crystal, space group, measured, method, result
marcasite-type OsP2, -, "density 9.531 g/cm³ (loellingite, 298 K)", DFT (r2SCAN), calculated density 9.44 g cm⁻³; cohesive energy 5.57 eV/atom
Cs4AgHgO4, C2/m, -, DFT (r2SCAN), ΔHf -1.02 eV/atom
tetragonal RbNaTa2O6 (rubidium sodium tantalum oxide), No. 123, -, DFT (r2SCAN), calculated band-gap energy 2.65 eV
rhombohedral NiCoPt2O6 (nickel cobalt platinum oxide), No. 146, -, r2SCAN+U, mean atomic volume 10.5 Å³/atom